{"compound": "Si dangling bond (backed by three Si) with added OH near the interface of Al2O3 on Si(001)", "system": "0.9 Å into the Si from interface 1, the upper (001) face of Si against Al2O3", "method": "hybrid DFT (HSE06)", "remark": "one site in one model; the passivant also bonds to other atoms", "total spin magnetic moment (q = 0) [Bohr magnetons]": 0.00}
{"compound": "amorphous phase of InGaZnO4", "system": "one He atom, at one cell's bottleneck, in a ring of 1 Ga, 1 In, 2 Zn and 4 O atoms, centred 1.58 Å from the nearest atom of the undisturbed glass, closest contact He to Zn 1.85 Å", "method": "r2SCAN+rVV10", "remark": "not checked against measurements; a learned potential made the glass", "overall permeation barrier along the optimal minimum-energy path (MEP) through the glass, referenced to the isolated gas species [eV]": 1.59, "diffusion barrier (highest point on the lowest-barrier path through the glass, relative to the lowest-energy site) [eV]": 1.34, "zero-point vibrational energy correction to the permeation barrier height [eV]": 0.08}
{"compound": "Zn-doped tetragonal (P42/nmc) ZrO2 with Zn on 6.25% of cation sites and compensating vacancies on 3.12% of O sites", "system": "stress-free, one quasi-random Zr30Zn2O62 cell", "method": "r2SCAN+rVV10", "Zn effective coordination number": 3.9, "mean interatomic distance from Zn to its bonded neighbors [Å]": 2.003, "Zr effective coordination number": 6.6, "mean interatomic distance from Zr to its bonded neighbors [Å]": 2.150, "O effective coordination number": 3.4, "mean interatomic distance from O to its bonded neighbors [Å]": 2.145}
{"compound": "B(OH)2-OSi(OH)3 + HF reaction in water (B–O cleavage, borosilicate glass cluster model)", "system": "3 further explicit waters, etchant at 1 mol/L, associative path", "method": "LC-ωPBE-D3(BJ)/SMD//B3LYP-D4", "remark": "this method missed its lab check; the change with temperature is unreliable", "lg(k/s⁻¹) per bond from Eyring theory at 80 °C and c(etchant) = 1 mol/L": 3.5}
{"compound": "amorphous In-Ga-Zn oxide (In:Ga:Zn = 4:1:1)", "system": "Zn atom (bonded to 4 O; 2.80 Å from the defect) at an O vacancy holding one H (charge +1; as H on metal; the missing O was bonded to 3 In and 1 Ga; nearest metals In at 2.2 Å, In at 2.3 Å, Zn at 2.8 Å, In at 2.8 Å and Ga at 3.3 Å)", "method": "DFT (r2SCAN)", "remark": "such values missed their lab check; a learned potential made the glass", "⁶⁷Zn C_Q [MHz]": 40.6, "ηQ": 0.16}
{"compound": "CuAu-I ordered InGaAs2", "system": "C_i diffusion, an ordered alloy, path: the lowest for long-range travel within one plane, charge +2", "method": "DFT (r2SCAN)", "remark": "a rival form or path lies close; not checked against measurements", "lowest principal value of the migration dipole tensor, P_saddle − ⟨P_ground⟩ with the ground state averaged over its orientations (positive when it dilates the lattice) [eV]": -5.0, "ΔP2 (ΔP1 ≤ ΔP2 ≤ ΔP3), principal values of the saddle-point elastic dipole minus the orientation-averaged ground-state dipole, positive = expansive [eV]": 3.8, "highest principal value of the activation elastic dipole tensor (saddle point minus orientation-averaged ground state, positive for expansion) [eV]": 5.9}
{"compound": "4H-silicon carbide", "system": "hydrogen-oxygen pair (H_i–O_C), 4H polytype, charge -1, C1 symmetry, atom: the defect's O, with 2 Si as neighbours", "method": "DFT (r2SCAN)", "ωE (stiffest axis, all other atoms clamped) [cm-1]": 888, "single-atom vibrational frequency along the axis of intermediate stiffness with all other atoms frozen [cm-1]": 359, "single-atom vibrational frequency in the softest direction with all other atoms frozen [cm-1]": 319}
{"compound": "surface reaction CH2CCHC_ads → CH2C_ads + CHC_ads over Ir(111)", "method": "harmonic transition-state theory on RPBE//rev-vdW-DF2", "log10 of the forward rate coefficient in s⁻¹ at 200 °C": -1.1, "log10 of the forward rate coefficient in s⁻¹ at 300 °C": 1.5, "log10 of the forward rate coefficient in s⁻¹ at 400 °C": 3.4, "lg(k_rev/s⁻¹) at 300 °C, site-normalised, unit coverages": 2.3}